Computed values

Ge at the Rh(111)/TiN(111) coincidence interface with N-terminated TiN (interfacial solute density of one atom per 1.00 nm², 16:13 surface cells in coincidence at 13.9°, TiN side strained by -0.4% and -0.4%) was studied in r2SCAN (remark: this method missed its lab check; an idealized interface, with no sites tried inside the TiN; the host has moments that may be an artifact), where its Rice-Wang embrittlement energy per solute atom, signed negative for embrittlers and positive for cohesion enhancers, solute ending up on the Rh fracture surface equals -0.80 eV and its change in ideal work of separation per area, solute remaining on the Rh surface equals -0.13 J m-2.